When an adlayer of dmap on Al/Cu-terminated θ-CuAl2(101) (1.88 nm² cell, dmap: 1-dimethylamino-2-propoxide) is calculated with optB88-vdW//rev-vdW-DF2 (remark: not checked against measurements; the surface itself rearranges; a forced packing, past saturation), the adlayer formation energy per adsorbate at 4.8 nm⁻², from CH4(g), H2O(g), NH3(g) and H2(g) is 3.29 eV.

When B/Rh(100) adlayer system with atomic B (surface cell area 1.16 nm²) is calculated with r2SCAN+rVV10//rev-vdW-DF2, the average formation energy per adsorbed species at 0.9 per square nanometre, relative to BH3 and H2 in the gas phase is -2.52 eV, the average formation energy per adsorbed species at 2.6 per square nanometre, relative to BH3 and H2 in the gas phase is -2.51 eV, the average formation energy per adsorbed species at 5.2 per square nanometre, relative to BH3 and H2 in the gas phase is -2.39 eV and the average formation energy per adsorbed species at 7.7 per square nanometre, relative to BH3 and H2 in the gas phase is -2.25 eV.

We ran rev-vdW-DF2 on an adlayer of HCOO on Ir(100) (1.19 nm² cell) (remark: at best metastable in rev-vdW-DF2; a forced packing, past saturation) and found that its average formation energy per adsorbate at a coverage of 11.8 nm⁻², relative to gas-phase H2O, CH4 and H2 is 2.41 eV.

When Cl/D0_23-ZrAl3(110) (Al-terminated), with Cl as atoms (surface cell area 1.47 nm²) is calculated with optB88-vdW//rev-vdW-DF2 (remark: not checked against measurements), the E_form per adsorbate (mean, 0.7 nm⁻², Cl2(g) reference) is -2.73 eV, the E_form per adsorbate (mean, 2.7 nm⁻², Cl2(g) reference) is -2.63 eV, the E_form per adsorbate (mean, 4.1 nm⁻², Cl2(g) reference) is -2.52 eV, the E_form per adsorbate (mean, 5.4 nm⁻², Cl2(g) reference) is -2.46 eV, the E_form per adsorbate (mean, 6.8 nm⁻², Cl2(g) reference) is -2.43 eV and the E_form per adsorbate (mean, 8.2 nm⁻², Cl2(g) reference) is -2.36 eV.

When an adlayer of acac on Al-terminated NiAl(100) (1.49 nm² cell, acac: acetylacetonate) is calculated with rev-vdW-DF2 (remark: not checked against measurements; at best metastable in rev-vdW-DF2; a forced packing, past saturation), the average formation energy per adsorbate at a coverage of 4.7 nm⁻², relative to gas-phase CH4, H2O and H2 is 3.61 eV.

We ran RPBE//rev-vdW-DF2 on an adlayer of MeCp on Si-terminated HfSi(210) (axes b < c < a) (surface cell area 2.14 nm²) (remark: not checked against measurements; a forced packing, past saturation) and found that its average formation energy per adsorbed species at 4.2 per square nanometre, relative to CH4 and H2 in the gas phase is 7.99 eV.

When Ni2Al3(10-11) (Al termination) with an adlayer of pentane-2,4-dionate (1.21 nm² cell, acac: acetylacetonate) is calculated with r2SCAN+rVV10//rev-vdW-DF2 (remark: not checked against measurements), the average formation energy per adsorbate at a coverage of 0.8 nm⁻², relative to gas-phase CH4, H2O and H2 is 2.57 eV, the average formation energy per adsorbate at a coverage of 1.7 nm⁻², relative to gas-phase CH4, H2O and H2 is 2.57 eV, the average formation energy per adsorbate at a coverage of 2.5 nm⁻², relative to gas-phase CH4, H2O and H2 is 2.67 eV and the average formation energy per adsorbate at a coverage of 3.3 nm⁻², relative to gas-phase CH4, H2O and H2 is 3.09 eV.

We ran r2SCAN+rVV10//rev-vdW-DF2 on a layer of Si atoms on the Al/Cu-terminated (001) facet of η2-CuAl (lattice axes ordered b < c < a) (surface cell area 1.23 nm²) (remark: not checked against measurements; lies above a mixture of thinner and denser layers in rev-vdW-DF2) and found that its average formation energy per adsorbed species at 8.1 per square nanometre, relative to SiH4 and H2 in the gas phase is 0.02 eV.